First-principles data

[HSE06@PBE] ZnPbS2 (space group No. 8): calculated band gap = 1.59 eV
[RPBE] CsKS (space group F-43m): formation energy = -1.17 eV/atom
[HSE06] dicopper oxide (Cu2O) (space group No. 134), neutral O monovacancy (V_O), +0.8% biaxial strain in the (001) plane, 24-atom supercell: calculated widest gap near the Fermi level = 2.169 eV, calculated gap between filled and empty levels = 2.169 eV; vs observed: undoped Cu2O (phase not stated): band gap 2.1 eV (298 K, from conductivity slope or optical absorption edge, not stated which)
[PET-OMat-S (machine-learned potential)] 3C-SiC (space group F-43m): highest zone-centre vibration of the computed cell = 800.1 cm⁻¹, energy of mixing from Si and C in the Fd-3m structure = -267.2 meV/atom
[PBE+D3(BJ)] MoTiS3Se (space group No. 156), As-for-S substitution (As_S) (site 3 of 3), on 1 of 12 sublattice sites: density of states within about 0.4 eV of the Fermi level = 0.360 states/eV per atom
[r2SCAN] WMoCaBaO8 (space group No. 82) (remark: doubtful): hole mass (harmonic mean over directions) = 2.551 m_e
[PBEsol] Sn2SSe, sheet (remark: doubtful): electron affinity = 3.50 eV
[PBE] delta′-Ti2N (space group I41/amd), (110) surface, 7.3 Å film: surface energy = 2.70 J/m2
[PET-MAD-S 1.6+D3(BJ) (machine-learned potential)] In2SeS (space group P21/m), sheet, 2 layers: cleavage energy = 0.47 J/m2
[PBEsol] Hg5S2Se2Te (100) (space group No. 44), 6.5 Å thick film: surface energy = 0.23 J/m2
[PBEsol] Ge2SnN4 (space group No. 160): bulk modulus = 205 GPa
[PBEsol] niobium monophosphide (NbP) (space group No. 109), (110)-oriented surface, 10.6 Å thick film: work function = 3.95 eV
[LDA+SOC] Pd2Pt2GeSi3 (space group No. 6): density of states within about 0.4 eV of the Fermi level = 0.281 states/eV per atom
[r2SCAN+D3(BJ)] GaIn2Se3 (space group No. 1), nanosheet, 1 monolayer: formation energy = -0.61 eV/atom
[revPBE+D3(BJ)] 2H-SnS2 (space group P-3m1), sheet, 1 layer: cleavage energy = 0.59 J/m2
[PBEsol] IrCo3Ti4Sb4 (space group No. 215): volume = 17.1 Å³/atom
[WC] Sr3Ba (space group No. 225) (remark: doubtful: it includes the strain energy of another functional's geometry): energy of mixing from Sr and Ba in the Im-3m structure = 1.866 meV/atom
[LDA] Ge2Sb2Te5 (space group Cm), (010) surface, 6.1 Å film (remark: doubtful: it includes the strain energy of another functional's geometry): surface energy = 0.21 J/m2
[PBE] PbSnSSe (space group R3m), (11-20) surface, 8.5 Å film: ionization energy = 4.52 eV
[LDA] CaSnO3 (space group R-3) (remark: doubtful: it includes the strain energy of another functional's geometry): formation energy = -2.61 eV/atom
[rev-vdW-DF2] MoWTe4 (space group No. 187), Ta-for-W substitution (Ta_W), (0001)-oriented, in-plane biaxial strain of -1.6%, 1 of 4 sites doped: calculated widest gap near the Fermi level = 0.344 eV, calculated gap between filled and empty levels = 0.000 eV
[r2SCAN] TiBi2NiS6 (space group No. 146), Hg-for-Bi substitution (Hg_Bi) (site 2 of 2), on 1 of 8 sublattice sites (remark: not the ground state; doubtful: the moment doesn't fit the electron count, so bands are partly filled on this k-mesh): net spin moment of the cell = 7.138 μB, largest spin moment on one atom = 1.319 μB
[PBE] Sr2H3NO6 (space group No. 189): static dielectric constant = 9.7
[PBE] ZnCdMg2O4 (010) (space group No. 38), 16.0 Å thick film: ionization energy = 5.60 eV
[PBEsol] Pb3SeTe2 (space group No. 164): volume = 31.7 Å³/atom
[PBE] NbTaLu2O8 (space group No. 3), P-for-O substitution (P_O) (site 2 of 4), on 1 of 16 sublattice sites (remark: doubtful): substitution energy = 6.89 eV
[PBEsol] antifluorite dimagnesium silicide (110), 6.7 Å thick film: surface energy = 0.95 J/m2
[LDA] AlGa3Sb4 (space group No. 6), neutral antisite Ga on the Al sublattice (Ga_Al) (site 2 of 2), 32-atom cell, μ_i = μ_i(pure element) (remark: doubtful: it includes the strain energy of another functional's geometry): formation energy = 0.10 eV
[RPBE] Cu3Au-type Zn3Ti (111), 13.4 Å thick film: work function = 3.02 eV
[PET-OMat-S+D3(BJ) (machine-learned potential)] InYTe2Cl2 (space group No. 7): shear modulus (Hill average) = 7.81 GPa, Young's modulus (Hill average) = 20.02 GPa
[LAK] Ca2SrAsBr3 (space group No. 123): volume = 32.1 Å³/atom
[PBE] MgHgS2, (110) thin film, film thickness ~11 Å, {100}-oriented with respect to the parent cubic axes, Be in place of the outermost Hg: ionization energy = 5.16 eV